Calculated properties

optB88-vdW//rev-vdW-DF2 predicts that the reaction of gaseous W(C$_{6}$H$_{6}$)$_{2}$ with 4 SiH$_{3}$Cl(g) to give solid WSi$_{2}$, 2 SiCl$_{2}$(g), 6 C$_{2}$H$_{2}$(g) and 6 H$_{2}$(g) (remark: this method missed its lab check, putting depositions too far uphill) has a ΔE$_{elec}$ of reaction of 13.11 eV, a Gibbs reaction energy at 200 °C, all gases at 1 bar each of 5.93 eV, a Gibbs reaction energy at 300 °C, all gases at 1 bar each of 4.60 eV and a Gibbs reaction energy at 400 °C, all gases at 1 bar each of 3.26 eV. RPBE//rev-vdW-DF2 predicts that the reaction of gaseous TiCl$_{4}$ with 3 SiH$_{3}$N(CH$_{3}$)$_{2}$(g) to give solid TiSi, 3 HN(CH$_{3}$)$_{2}$(g), 2 SiCl$_{2}$(g) and 3 H$_{2}$(g) (remark: this method missed its lab check, putting depositions too far uphill) has a ΔE$_{elec}$ of reaction of 3.20 eV, a Gibbs reaction energy at 200 °C, all gases at 1 bar each of 0.79 eV, a Gibbs reaction energy at 300 °C, all gases at 1 bar each of 0.29 eV and a Gibbs reaction energy at 400 °C, all gases at 1 bar each of -0.21 eV. optB88-vdW//rev-vdW-DF2 predicts that the reaction 7 Al(CH3)3(g) + TiF4(g) → Al3Ti(s) + 4 AlF(g) + 21 CH3(g) (remark: this method missed its lab check, putting depositions too far uphill) has a ΔE$_{elec}$ of reaction of 41.64 eV, a Gibbs reaction energy at 200 °C, all gases at 1 bar each of 28.87 eV, a Gibbs reaction energy at 300 °C, all gases at 1 bar each of 26.60 eV and a Gibbs reaction energy at 400 °C, all gases at 1 bar each of 24.37 eV. optB88-vdW//rev-vdW-DF2 gives the reaction Ti(CH3)2Cp2(g) + 2/3 Si3H8(g) → TiSi2(s) + 12/5 CpH(g) + 52/15 H2(g) (remark: this method missed its lab check, putting depositions too far uphill) a ΔE$_{elec}$ of reaction of 1.24 eV, a Gibbs reaction energy at 200 °C, all gases at 1 bar each of -1.46 eV, a Gibbs reaction energy at 300 °C, all gases at 1 bar each of -1.95 eV and a Gibbs reaction energy at 400 °C, all gases at 1 bar each of -2.44 eV. rev-vdW-DF2 gives the reaction 13 NiSi(s) + Ni(CH2CHCH2)2(g) → 7 Ni2Si(s) + 6 SiC(s) + 5 H2(g) (remark: this method missed its lab check, putting depositions too far uphill) a ΔE$_{elec}$ of reaction of -2.92 eV, a Gibbs reaction energy at 200 °C, all gases at 1 bar each of -5.70 eV, a Gibbs reaction energy at 300 °C, all gases at 1 bar each of -6.09 eV and a Gibbs reaction energy at 400 °C, all gases at 1 bar each of -6.47 eV. optB88-vdW//rev-vdW-DF2 gives the reaction Ni(acac)2(g) + 4 SiH3Cl(g) → NiSi2(s) + 2 SiCl2(g) + 3 C2H2(g) + 4 CO(g) + 10 H2(g) (acac: acetylacetonate) (remark: this method missed its lab check, putting depositions too far uphill) a ΔE$_{elec}$ of reaction of 14.56 eV, a Gibbs reaction energy at 200 °C, all gases at 1 bar each of 3.65 eV, a Gibbs reaction energy at 300 °C, all gases at 1 bar each of 1.73 eV and a Gibbs reaction energy at 400 °C, all gases at 1 bar each of -0.21 eV. rev-vdW-DF2 gives the reaction IrCp(CO)2(g) + 1/2 HCHO(g) → Ir(s) + CpH(g) + 5/2 CO(g) (remark: this method missed its lab check, putting depositions too far uphill) a ΔE$_{elec}$ of reaction of 1.38 eV, a Gibbs reaction energy at 200 °C, all gases at 1 bar each of -0.13 eV, a Gibbs reaction energy at 300 °C, all gases at 1 bar each of -0.42 eV and a Gibbs reaction energy at 400 °C, all gases at 1 bar each of -0.70 eV. optB88-vdW//rev-vdW-DF2 gives the reaction Rh(EtCp)(CO)2(g) + 7 O2(g) → Rh(s) + 7 CO2(g) + 2 CO(g) + 9/2 H2(g) (remark: this method missed its lab check, putting depositions too far uphill) a ΔE$_{elec}$ of reaction of -26.07 eV, a Gibbs reaction energy at 200 °C, all gases at 1 bar each of -29.88 eV, a Gibbs reaction energy at 300 °C, all gases at 1 bar each of -30.52 eV and a Gibbs reaction energy at 400 °C, all gases at 1 bar each of -31.18 eV. optB88-vdW//rev-vdW-DF2 gives the reaction Ir(CH2CHCH2)(CO)3(g) + 2 Al(CH3)2Cl(g) → IrAl(s) + Al(CH3)Cl2(g) + CH3CHCH2(g) + 3/2 C2H2(g) + 3 CO(g) + 5/2 H2(g) (remark: this method missed its lab check, putting depositions too far uphill) a ΔE$_{elec}$ of reaction of 4.42 eV, a Gibbs reaction energy at 200 °C, all gases at 1 bar each of 0.21 eV, a Gibbs reaction energy at 300 °C, all gases at 1 bar each of -0.53 eV and a Gibbs reaction energy at 400 °C, all gases at 1 bar each of -1.27 eV. optB88-vdW//rev-vdW-DF2 gives the reaction Ru(chd)(CO)3(g) + 3/2 O2(g) → Ru(s) + C6H6(g) + 3 CO2(g) + H2(g) (chd: 1,3-cyclohexadiene) (remark: this method missed its lab check, putting depositions too far uphill) a ΔE$_{elec}$ of reaction of -6.96 eV, a Gibbs reaction energy at 200 °C, all gases at 1 bar each of -8.46 eV, a Gibbs reaction energy at 300 °C, all gases at 1 bar each of -8.74 eV and a Gibbs reaction energy at 400 °C, all gases at 1 bar each of -9.01 eV. optB88-vdW//rev-vdW-DF2 gives the reaction Mo((CH3)3CN)2Cl2(g) + CH3CH(CH3)OH(g) → Mo(s) + 2 CH3C(CH2)CH3(g) + CH3C(CH3)O(g) + H2(g) + N2(g) + 2 HCl(g) (remark: this method missed its lab check, putting depositions too far uphill) a ΔE$_{elec}$ of reaction of 3.80 eV, a Gibbs reaction energy at 200 °C, all gases at 1 bar each of -0.41 eV, a Gibbs reaction energy at 300 °C, all gases at 1 bar each of -1.15 eV and a Gibbs reaction energy at 400 °C, all gases at 1 bar each of -1.89 eV. optB88-vdW//rev-vdW-DF2 predicts that the reaction TaCl5(g) + 9 SiH3Cl(g) → TaSi2(s) + 7 SiH2Cl2(g) + 13/2 H2(g) (remark: this method missed its lab check, putting depositions too far uphill) has a ΔE$_{elec}$ of reaction of -1.51 eV, a Gibbs reaction energy at 200 °C, all gases at 1 bar each of -3.25 eV, a Gibbs reaction energy at 300 °C, all gases at 1 bar each of -3.58 eV and a Gibbs reaction energy at 400 °C, all gases at 1 bar each of -3.92 eV. rev-vdW-DF2 gives the reaction 3/2 Rh(s) + O3(g) → 3/2 RhO2(s) (remark: not checked against measurements) a ΔE$_{elec}$ of reaction of -5.55 eV, a Gibbs reaction energy at 200 °C, all gases at 1 bar each of -4.43 eV, a Gibbs reaction energy at 300 °C, all gases at 1 bar each of -4.21 eV and a Gibbs reaction energy at 400 °C, all gases at 1 bar each of -3.99 eV. RPBE//rev-vdW-DF2 predicts that the reaction ScCp3(g) + 6 [AlH(CH3)2]2(g) → Al3Sc(s) + 3 AlCp(g) + 6 Al(CH3)3(g) + 3 H2(g) + 6 CH4(g) (remark: this method missed its lab check, putting depositions too far uphill) has a ΔE$_{elec}$ of reaction of 1.84 eV, a Gibbs reaction energy at 200 °C, all gases at 1 bar each of -5.15 eV, a Gibbs reaction energy at 300 °C, all gases at 1 bar each of -6.58 eV and a Gibbs reaction energy at 400 °C, all gases at 1 bar each of -7.98 eV. r2SCAN+rVV10//rev-vdW-DF2 gives the reaction Pt(MeCp)(CH3)3(g) + H2(g) → Pt(s) + cyclo[C(CH2)CHCHCHCH](g) + 3 CH4(g) (remark: this method missed its lab check, putting depositions too far uphill) a ΔE$_{elec}$ of reaction of -1.96 eV, a Gibbs reaction energy at 200 °C, all gases at 1 bar each of -3.17 eV, a Gibbs reaction energy at 300 °C, all gases at 1 bar each of -3.42 eV and a Gibbs reaction energy at 400 °C, all gases at 1 bar each of -3.66 eV. RPBE//rev-vdW-DF2 gives the overall reaction RhH(PF$_{3}$)$_{4}$(g) + (1/3) Si$_{3}$H$_{8}$(g) = RhSi(s) + 4 PF$_{3}$(g) + (11/6) H$_{2}$(g) (remark: this method missed its lab check, putting depositions too far uphill) a ΔE$_{elec}$ of reaction of -0.11 eV, a Gibbs reaction energy at 200 °C, all gases at 1 bar each of -3.40 eV, a Gibbs reaction energy at 300 °C, all gases at 1 bar each of -4.02 eV and a Gibbs reaction energy at 400 °C, all gases at 1 bar each of -4.62 eV. rev-vdW-DF2 predicts that the reaction Co(iPr-dad)2(g) + 2 SiH2Cl2(g) → CoSi2(s) + 2 CH3CN(g) + 5 C2H2(g) + 2 HCN(g) + 7 H2(g) + 4 HCl(g) (iPr-dad: 1,4-diisopropyl-1,4-diazabutadiene) (remark: this method missed its lab check, putting depositions too far uphill) has a ΔE$_{elec}$ of reaction of 21.11 eV, a Gibbs reaction energy at 200 °C, all gases at 1 bar each of 6.93 eV, a Gibbs reaction energy at 300 °C, all gases at 1 bar each of 4.47 eV and a Gibbs reaction energy at 400 °C, all gases at 1 bar each of 1.99 eV. r2SCAN+rVV10//rev-vdW-DF2 predicts that the reaction Rh(acac)(cod)(g) → Rh(s) + 29/4 C(s) + CO2(g) + 19/4 CH4(g) (acac: acetylacetonate, cod: 1,5-cyclooctadiene) (remark: this method missed its lab check, putting depositions too far uphill) has a ΔE$_{elec}$ of reaction of -4.42 eV, a Gibbs reaction energy at 200 °C, all gases at 1 bar each of -7.87 eV, a Gibbs reaction energy at 300 °C, all gases at 1 bar each of -8.51 eV and a Gibbs reaction energy at 400 °C, all gases at 1 bar each of -9.14 eV. optB88-vdW//rev-vdW-DF2 gives the reaction Ni(CH2CHCH2)2(g) → Ni(s) + 3 C2H2(g) + 2 H2(g) (remark: this method missed its lab check, putting depositions too far uphill) a ΔE$_{elec}$ of reaction of 6.02 eV, a Gibbs reaction energy at 200 °C, all gases at 1 bar each of 2.68 eV, a Gibbs reaction energy at 300 °C, all gases at 1 bar each of 2.11 eV and a Gibbs reaction energy at 400 °C, all gases at 1 bar each of 1.53 eV. r2SCAN+rVV10//rev-vdW-DF2 gives the reaction 3/2 [RhCl3]2(g) + 7 SiH4(g) → Rh3Si4(s) + 3 SiHCl3(g) + 25/2 H2(g) (remark: this method missed its lab check, putting depositions too far uphill) a ΔE$_{elec}$ of reaction of -18.38 eV, a Gibbs reaction energy at 200 °C, all gases at 1 bar each of -21.82 eV, a Gibbs reaction energy at 300 °C, all gases at 1 bar each of -22.45 eV and a Gibbs reaction energy at 400 °C, all gases at 1 bar each of -23.12 eV. RPBE//rev-vdW-DF2 predicts that the reaction Ru(Me-amd)2(CO)2(g) + SiCl4(g) → RuSi(s) + 2 CH3NCCH2(g) + 1/4 C2H4(g) + 3/2 HCN(g) + 2 CO(g) + 4 HCl(g) + 1/2 NH3(g) (Me-amd: N,N'-dimethylacetamidinate) (remark: this method missed its lab check, putting depositions too far uphill) has a ΔE$_{elec}$ of reaction of 7.88 eV, a Gibbs reaction energy at 200 °C, all gases at 1 bar each of 1.10 eV, a Gibbs reaction energy at 300 °C, all gases at 1 bar each of -0.13 eV and a Gibbs reaction energy at 400 °C, all gases at 1 bar each of -1.36 eV. RPBE//rev-vdW-DF2 gives the reaction 2 Ni(CH2CHCH2)Cp(g) + 4 SiHCl3(g) → Ni2Si(s) + 3 SiCl4(g) + 2 CpH(g) + 2 CH3CHCH2(g) (remark: this method missed its lab check, putting depositions too far uphill) a ΔE$_{elec}$ of reaction of -3.43 eV, a Gibbs reaction energy at 200 °C, all gases at 1 bar each of -3.81 eV, a Gibbs reaction energy at 300 °C, all gases at 1 bar each of -3.93 eV and a Gibbs reaction energy at 400 °C, all gases at 1 bar each of -4.05 eV. RPBE//rev-vdW-DF2 predicts that the reaction MoO2Br2(g) + 10 SiH3Cl(g) → MoSi2(s) + SiBr2(g) + 5 SiCl2(g) + 2 SiO(g) + 15 H2(g) (remark: this method missed its lab check, putting depositions too far uphill) has a ΔE$_{elec}$ of reaction of 8.47 eV, a Gibbs reaction energy at 200 °C, all gases at 1 bar each of 0.70 eV, a Gibbs reaction energy at 300 °C, all gases at 1 bar each of -0.74 eV and a Gibbs reaction energy at 400 °C, all gases at 1 bar each of -2.20 eV. RPBE//rev-vdW-DF2 gives the reaction Co(CO)3(NO)(g) → Co(s) + 3 CO(g) + NO(g) (remark: this method missed its lab check, putting depositions too far uphill) a ΔE$_{elec}$ of reaction of 3.52 eV, a Gibbs reaction energy at 200 °C, all gases at 1 bar each of 1.32 eV, a Gibbs reaction energy at 300 °C, all gases at 1 bar each of 0.90 eV and a Gibbs reaction energy at 400 °C, all gases at 1 bar each of 0.49 eV.